crystal  symmetry  system  functional  remark  result
Be2YTaSi2  P-3m1  Lu substituting for Y, 1 in 4  PW91  -  N(E) within ~0.4 eV of EF 0.213 states/eV per atom
rock salt TaC  Fm-3m  -  DFT (LDA)  doubtful  N(E) within ~0.4 eV of EF 0.306 states/eV per atom
In2Ga2SbAsBi2  R3m  -  optB88-vdW  -  N(E) within ~0.4 eV of EF 0.131 states/eV per atom
shandite-type Ni3Sn2S2  R-3m  Pb on the Sn site (8-fold site), 1 out of 8  DFT (PBE)  doubtful  N(E) within ~0.4 eV of EF 0.474 states/eV per atom
Ni2GeSi  P21/m  -  DFT (PBEsol)  -  N(E) within ~0.4 eV of EF 0.315 states/eV per atom
GeSi3  R-3  Sb on the Ge site, 1 out of 8  DFT (PBEsol)  -  N(E) within ~0.4 eV of EF 0.200 states/eV per atom
HfTa2C3  P2/m  Si on the C site (site 2 of 4), Si doping level: 8.33%  DFT (r2SCAN)  -  N(E) within ~0.4 eV of EF 0.282 states/eV per atom
Si3C2Ge  Imm2  -  DFT (r2SCAN)  -  N(E) within ~0.4 eV of EF 0.120 states/eV per atom
SnC3Si12  P3m1  -  DFT (PBE)  -  N(E) within ~0.4 eV of EF 0.138 states/eV per atom
Ag2CuAl9  P4/mmm  neutral vacancy on the Al sublattice (site 3 of 4), calculated in a cell of 24 atoms  DFT (PBEsol)  doubtful  N(E) within ~0.4 eV of EF 0.360 states/eV per atom
OsFeSb3As  Pm  -  DFT (PBE)  -  N(E) within ~0.4 eV of EF 0.475 states/eV per atom
NbMoS4  P-6m2  N on the S site (next to 3 Nb), doped with 25% nitrogen and biaxially strained by +3% in the (0001) plane  WC  -  N(E) within ~0.4 eV of EF 0.142 states/eV per atom
TiBe  Imma  -  TPSS  -  N(E) within ~0.4 eV of EF 0.756 states/eV per atom
Ti3AlCrN5  Cm  -  DFT (LDA)  -  N(E) within ~0.4 eV of EF 0.403 states/eV per atom; spin polarisation of the electronic states near the Fermi level -1.05 %; maximum spin magnetic moment on a single atom 1.577 Bohr magnetons
AuCuAl4  I422  -  DFT (PBE)  -  N(E) within ~0.4 eV of EF 0.327 states/eV per atom
L12 YAl3  -  Zn on the Al site, 1 out of 24  DFT (PBEsol)  -  N(E) within ~0.4 eV of EF 0.302 states/eV per atom
WMo  Pmmm  -  DFT (PBEsol)  -  N(E) within ~0.4 eV of EF 0.542 states/eV per atom
BaGa5  P6/mmm  -  DFT (PBE)  doubtful  N(E) within ~0.4 eV of EF 0.451 states/eV per atom
CV2  P-3m1  neutral O interstitial, calculated in a cell of 27 atoms  DFT (r2SCAN)  -  N(E) within ~0.4 eV of EF 0.507 states/eV per atom
GaAlNAs  P3m1  neutral As-on-Ga antisite, 36-atom cell  DFT (PBEsol)  -  N(E) within ~0.4 eV of EF 0.104 states/eV per atom
Nb3Al5  Pmmm  neutral vacancy on the Al sublattice (site 1 of 4), calculated in a cell of 32 atoms  DFT (PBEsol)  -  N(E) within ~0.4 eV of EF 0.523 states/eV per atom
ZrTiN  Cmmm  O on the N site (next to 2 Ti and 4 Zr), O doping level: 12.5%  DFT (PBE)  -  N(E) within ~0.4 eV of EF 0.557 states/eV per atom
PtSeTe  P3m1  neutral antisite Pt on the Se sublattice, calculated in a cell of 27 atoms  DFT (PBEsol)  -  N(E) within ~0.4 eV of EF 0.302 states/eV per atom
ZrMoIr2Si2  Pmc21  -  DFT (LDA)  -  N(E) within ~0.4 eV of EF 0.510 states/eV per atom